Simulation summary

r2SCAN gives BaCrHO2 in Amm2 a formation energy from the elements of -2.11 eV atom⁻¹.
PBE gives IrSrP in P2$_{1}$3 a formation energy from the elements of -0.99 eV atom⁻¹.
r2SCAN gives Y4Rh7Ge6 in I4/mmm a formation energy from the elements of -0.94 eV atom⁻¹.
r2SCAN+rVV10 predicts that TlSrI3 in Pnma, no. 62 has a formation energy from the elements of -1.46 eV atom⁻¹.
r2SCAN+U+rVV10 predicts that Fe$_{2}$CaSrO$_{4}$ in I$\bar{4}$2m has a formation energy from the elements of -2.34 eV atom⁻¹.
r2SCAN+rVV10 gives Ca$_{4}$Rb$_{3}$Cs$_{5}$Cl$_{16}$ in Pmc2$_{1}$ (no spin) a formation energy from the elements of -2.55 eV atom⁻¹.
PBE predicts that InRbO$_{2}$ in I$\bar{4}$2d has a formation energy from the elements of -1.47 eV atom⁻¹.
r2SCAN gives V$_{3}$Cr$_{2}$Se$_{6}$ in R3 a formation energy from the elements of -0.96 eV atom⁻¹.